r2SCAN predicts that C15 NbCr2 (Fd-3m) (-0.8% uniaxial strain along [001]) (remark: without LO-TO splitting) has a maximum zone-center phonon frequency (no LO-TO splitting) of 409 cm^-1. PET-OMAD-S (machine-learned potential) gives tetragonal MgBeHg2S4 (I-42m, no. 121) (remark: without LO-TO splitting) a maximum zone-center phonon frequency (no LO-TO splitting) of 498 cm^-1. PBEsol gives cubic W3Te (Pm-3n, no. 223) a computed bandgap energy of 0.00 eV. PBEsol gives HfZr2PbO8 (I-42m) (at 2.5 GPa) a total (electronic + ionic) dielectric constant of 57.4.